HgBe3S2Se2 in Cmm2 by PBEsol -> shear modulus (Hill average) 36.53 GPa, Young's modulus (Hill average) 94.74 GPa, highest zone-centre vibration of the computed cell 540.5 cm⁻¹, Poisson's ratio (Hill average) 0.297, longitudinal speed of sound in a polycrystal 4.946 km/s, transverse speed of sound in a polycrystal 2.658 km/s
CaMg5As4 in P-3m1, #164, under biaxial strain of -4.5% in the (10-10) plane, other dimensions fixed by HSE12 (remark: without LO-TO splitting) -> top optical phonon 320 cm-1
SnPbSi2O8 in P2/m by LDA (remark: doubtful: it includes the strain energy of another functional's geometry) -> energy of formation -2.13 eV/atom
Ag2SiSTe2 in Cmc21, #36 by LDA -> volume 25.4 Å³/atom
Ca2Rh3Pd in R-3m by r2SCAN -> density 7.691 g/cm³, mean distance to the nearest neighbour 2.808 Å, lattice constant a 5.300 Å, lattice constant c 13.19 Å, mean distance from the Pd site to its 6 nearest neighbours 2.678 Å
MgCdIn4O8 in F-43m, #216 by HSE06 -> calculated band gap 3.00 eV
InSnSb in P3m1, #156 by HSEsol -> elastic Debye temperature 212.4 K
Ba3PdO4 in I4/mmm, #139 by HSE06 (remark: without LO-TO splitting) -> top optical phonon 604 cm-1